{"compound": "trigonal CN2Ti2V", "space_group": "P-3m1, no. 164", "method": "PET-OMat-S (machine-learned potential)", "remark": "without LO-TO splitting", "highest Γ-point phonon frequency [cm-1]": 662}
{"compound": "hexagonal YZn5", "space_group": "P6/mmm, no. 191", "method": "GGA-PBEsol", "ρ × λ parallel to the c axis [10⁻¹⁶ Ω m²]": 12.59}
{"compound": "orthorhombic BrCl3Cs4", "space_group": "Pmmm, no. 47", "method": "HSE06@PBE", "computed smallest direct gap [eV]": 5.977}
{"compound": "tetragonal AsLiMn", "space_group": "P4/nmm, no. 129", "system": "+0.5% biaxial strain in the (001) plane", "method": "DFT-LDA", "net magnetization [Bohr magnetons per atom]": 0.00}
{"compound": "rhombohedral GeSi6Sn", "space_group": "R3m, no. 160", "method": "B3PW91", "computed smallest direct gap [eV]": 1.234}
{"compound": "tetragonal HfMoN2", "space_group": "P4/mmm, no. 123", "system": "on the lattice of HfZrN2", "method": "r2SCAN meta-GGA", "mean nearest-neighbour distance [angstrom]": 2.274, "Mo-site bond length averaged over the 6 nearest neighbours [angstrom]": 2.275}
{"compound": "monoclinic BaClGe2Hf", "space_group": "Cc, no. 9", "system": "+2.4% uniaxial strain along [100]", "method": "r2SCAN meta-GGA", "maximum first-shell Cl–neighbour separation r_max [angstrom]": 2.653, "mean transverse strain ε_trans [%]": -0.502}
{"compound": "GeSb2Se2Te2", "system": "sheet", "method": "GGA-PBEsol", "computed smallest direct gap [eV]": 0.593}
{"compound": "rhombohedral AgCsF2", "space_group": "R-3m, no. 166", "method": "HSE06@PBE", "computed VBM–CBM gap [eV]": 3.87}
{"compound": "rhombohedral AsF6Rb", "space_group": "R-3, no. 148", "method": "GGA-PBE", "a [angstrom]": 5.663, "calculated density [g/cm^3]": 3.163, "mean nearest-neighbour distance [angstrom]": 1.926, "shortest bond length from Rb to its first coordination sphere [angstrom]": 2.974, "maximum first-shell Rb–neighbour separation r_max [angstrom]": 2.974}
{"compound": "hexagonal Au2GaGd2P", "space_group": "P-6m2, no. 187", "system": "at 2 GPa", "method": "GGA-PBEsol", "total density of states (TDOS) at E_F [states/eV per atom]": 0.602, "degree of spin polarisation around E_F [%]": 19.05, "maximum site-projected spin moment [Bohr magnetons]": 6.967}
{"compound": "trigonal HfS3SeSn", "space_group": "P3m1, no. 156", "method": "optB88-vdW", "m_e* [mₑ]": 0.44}
{"compound": "tetragonal BiIO", "method": "GGA-PBE", "m_e* [mₑ]": 0.27}
{"compound": "tetragonal MoTe4Ti", "space_group": "P4/mmm, no. 123", "method": "r2SCAN meta-GGA", "computed VBM–CBM gap [eV]": 0.00}
{"compound": "trigonal Ga3InS2Se2", "space_group": "P3m1, no. 156", "system": "at 2 GPa", "method": "PBE+D3(BJ)", "a [angstrom]": 3.709, "c-axis lattice parameter [angstrom]": 15.44, "calculated density [g/cm^3]": 4.928, "mean nearest-neighbour distance [angstrom]": 2.443, "shortest bond length from Se to its first coordination sphere [angstrom]": 2.454, "maximum first-shell Se–neighbour separation r_max [angstrom]": 2.456}
{"compound": "orthorhombic Al4AsP3", "space_group": "Amm2, no. 38", "system": "-1% biaxial strain in the (001) plane", "method": "GGA-PBE", "m_e* [mₑ]": 0.31}